Crystal, Symmetry, Method, Atomic volume [Å³ per atom]
TiFeIr2B2, #38, PBE, 11